| Crystal | Space group | Theory | Calculated smallest direct gap [eV] |
|---|---|---|---|
| Pb5STe4 | No. 160 | r2SCAN0 | 2.325 |
| Cd3Zn3S5Se | No. 156 | HSE | 2.282 |